Formula  Space group  Case  Method  Computed band gap [eV]
VFeSb  P63/mmc  -3% uniaxial strain along [1-100]  optB86b-vdW  0.00